Computed values

Compound; Space group; System; Functional; Remark; Result
S1 Se1 Sn1; P3m1, no. 156; P3m1 order with 40% unlike pairs; PBEsol+D3(BJ); doubtful: it includes the strain energy of another functional's geometry; relative energy vs. the P3m1 ordering with 20% heteroatomic pairs 1.635 meV atom⁻¹
C1 Si7; P-43m, no. 215; -3% biaxial strain in the (001) plane; GFN1-xTB (tight binding); -; "density of electronic states g(E) within roughly 0.2 eV on either side of the Fermi level 0.206 states/eV per atom; energy relative to the unstrained structure 17.25 meV atom⁻¹; mean in-plane stress (negative in compression) -4.840 GPa"
B3 In1 P4; P-4m2, no. 115; -; GFN1-xTB (tight binding); -; density of electronic states g(E) within roughly 0.2 eV on either side of the Fermi level 0.046 states/eV per atom
Ba3 Hf1 O9 Ti2; Pmm2, no. 25; -; PBE; doubtful; directional harmonic mean hole mass ⟨1/mh*⟩⁻¹ 1.329 m_e
S2 Se8 Sn3 V2; P3m1, no. 156; -; vdW-DF-cx; -; net magnetic moment μ 0.15 μB per atom
Bi1 Cl6 Li1; R-3, no. 148; -; PBEsol; -; E_f -0.84 eV per atom
Ag3 Br1 Cl2; P-6m2, no. 187; on the lattice of Na3Cl2Br; MACE-MPA-0 (machine-learned potential); -; wavenumber of the lowest-lying optical phonon at the Brillouin zone centre (negative if imaginary) -55.07 cm⁻¹
HoBi; Fm-3m; +3% shear strain between [110] and [001]; PBEsol; -; net magnetic moment μ 1.86 μB per atom
Nb2 O6 Pb1 Sr1; P4/mmm, no. 123; -; WC; -; density of electronic states g(E) within roughly 0.2 eV on either side of the Fermi level 0.316 states/eV per atom
Cu1 Ga5 Se8; P-42m, no. 111; -; LDA; -; calculated lowest direct band-gap energy E_dir 0.483 eV
ordered GaSe0.5S0.5; -; two-dimensional structure; PBE; doubtful; VBM depth below vacuum 5.91 eV
Nb4As3P; P1; P1 order with 38% unlike pairs; r²SCAN; -; relative energy E_rel (reference: Cm ordering) 0.273 meV atom⁻¹
LiBe2BO3F2; R32; -; r2SCAN+D3(BJ); -; calculated lowest direct band-gap energy E_dir 7.362 eV
Bi3 Sb1 Te6; R3m, no. 160; -1.6% biaxial strain in the (0001) plane; PBE+D3(BJ); doubtful: the gap is so narrow that the bands may be inverted; me* 0.09 m_e
PbZrO3; P4mm; -; HSE06; -; calculated lowest direct band-gap energy E_dir 3.716 eV
TaWCo6; Fm-3m; -; PBEsol; -; E_f -0.16 eV per atom